Task: estimate the PBEsol on r²SCAN geometries result for Ir on Mo's site in amorphous MoN (mean over sites) (remark: not checked against measurements; a learned potential made the glass; some hops end in hardly any well; only 2 sites gave a value; sites were chosen for an easy hop of the host's atom).
Answer: difference in vacancy-mediated diffusion activation energy from Mo self-diffusion, taken as barrier difference less vacancy binding energy -0.57 eV